Calculated properties

formula  space group  case  method  remark  result
the reaction Al(CH3)3Cl* → Al(CH3)2Cl* + CH3* on Al/Cu-terminated θ-CuAl2(101)  -  -  rev-vdW-DF2  -  Al-C distance in the transition state (breaking bond) 3.51 Å; magnitude of the transition state's imaginary frequency (rigid slab) 35 cm-1; net Bader charge on the adsorbate in the transition state -0.74 e; zero-point correction to the forward barrier 0.00 eV
cubic zinc sulphide  -  H_i, net spin 1 μB at charge 0 and 0 μB at charge -1  HSE06  one charge is never the lowest (negative U); from an extrapolated curve; such barriers missed their lab check, and real ones can be far lower  classical capture barrier from the configuration-coordinate curves (hole capture at charge -1) 0.45 eV
Ni at the Σ5 (210)[001] symmetric tilt grain boundary in fcc Al  -  interstitial, 5.61 solute atoms per nm²  PBEsol + Landauer transport  the same calculation in r2SCAN missed its lab check on pure metals' clean boundaries; may not be converged  specific resistance added to the clean boundary's 0.12 fΩ m²; specific resistance 0.506 fΩ m²; mean electron reflection probability 43.0 %; Landauer conductance per area 0.8503 ×10¹⁵ S/m²
zinc-blende SiGe  F-43m  C on Si's site next to interstitial H, an ordered alloy, net spin 0 μB at charge +1 and 1 μB at charge 0  HISS  the same atoms are lower as another defect; other motions may carry the capture; such barriers missed their lab check, and real ones can be far lower  Marcus capture barrier (electron capture at charge +1) 1.80 eV
amorphous indium-zinc oxide (5:1 In:Zn)  -  In atom (bonded to 6 O; to 5 O without the defect; 2.62 Å from the defect) at interstitial H (charge +1; as a hydroxyl; nearest metals In at 2.6 Å, In at 2.7 Å, In at 2.7 Å, In at 2.8 Å and In at 2.8 Å)  r2SCAN  not checked against measurements; a learned potential made the glass; without the cell's charged background, about 0.2 eV higher per unit of positive charge; with the core hole its sign may differ  initial-state In 1s binding-energy shift (relative to its element's mean in the defect-free film) 0.18 eV; initial-state In 1s binding-energy shift (relative to the same atom without the defect) 0.16 eV
Si32C16O48H32 supercell representing OSG (SiCOH) with one CH2 bridge per three oxygen bridges  -  reaction Si-O + H2S → Si-SH + H-O of one molecule with one Si-O bond, at one 1.62 Å bond picked for a low product, with the attacked Si bonded to 4 O, and the leaving O to 2 Si at an angle of 131° to the bond  r2SCAN+rVV10  not checked against measurements; the glass is a bond-switching model  energy of the molecule beside the bond before it reacts (relative to the free gas and the empty glass) -0.44 eV
gas-phase insertion TiCpCl3 + SiF2 → Ti(SiClF2)CpCl2  -  -  r2SCAN-D4//ωB97X-D3(BJ)  the same calculation in ωB97M-V missed its lab check on transition metals' reaction enthalpies  reaction enthalpy at 298 K -115.0 kJ/mol
Hf0.75Zr0.25O2 (Pca2₁) doped with Si at 3.12% of the cation sublattice  -  stress-free, one quasi-random Hf23Zr8SiO64 cell, uniform polarization reversal through the tetragonal structure  r2SCAN  the same calculation in r2SCAN+rVV10 missed its lab check; the tetragonal structure is distorted; real films switch at far lower fields  intrinsic coercive field from the path's steepest slope (forward) 9.1 MV/cm; intrinsic coercive field from the path's steepest slope (backward) 8.4 MV/cm
diamond cubic Si  Fd-3m  Al on Si's site next to Au on Si's site, in its lowest form at each charge  r2SCAN  the spin is unsure  transition level above valence band (+1/0) 0.05 eV; pressure coefficient of the transition level's height above the valence band (+1/0) 0 meV/GPa; pressure coefficient of the transition level's depth below the conduction band (+1/0) -17 meV/GPa
wurtzite-type Al0.75Y0.25N(0001) capacitor with N-terminated HfN(111) electrodes at zero bias  -  8 cation planes thick, ordered alloy with zigzag chains of the rarer cation, rock-salt HfN strained to fit the film, abrupt single-domain model  r2SCAN+rVV10  not checked against measurements; an electrode reconstructed  out-of-plane electric field in the film (negative if it opposes the polarization) -4.4 MV/cm
loss of one H atom from adsorbed CHOH to the Rh(100) surface, leaving COH* and H*  -  -  r2SCAN+rVV10//rev-vdW-DF2  the same calculation in rev-vdW-DF2 missed its lab check  activation barrier from the adsorbed reactant 0.15 eV
rhombohedral LAO  -  Co_Al, net spin 2 μB at charge 0 and 3 μB at charge -1, in a metastable form at charge 0  HISS  a lower electronic state was found; such values missed their lab check  vertical emission energy if radiative (electron capture at charge 0) 2.38 eV; vertical photoionization energy (electron release from charge -1) 5.07 eV; vertical emission energy if radiative (hole capture at charge -1) 1.09 eV; vertical photoionization energy (hole release from charge 0) 3.78 eV